Crystal; Space group; Case; Method; Remark; ΔE_sub [eV]
Co2Al5; P6_3/mmc; point defect Sn_Al (next to 10 Al and 3 Co), 1 in 20; vdW-DF; doubtful: it includes the strain energy of another functional's geometry; 1.65